1. RuPt (P-6m2), -3% biaxial strain in the (11-20) plane: r²SCAN+SOC mean density of states in a window of roughly ±0.2 eV centred on EF 1.163 states/eV per atom, Fermi velocity averaged over the Fermi surface 3.810 10⁵ m/s
2. CSi7 (P-43m): r²SCAN+rVV10 (remark: doubtful) mean density of states in a window of roughly ±0.2 eV centred on EF 0.030 states/eV per atom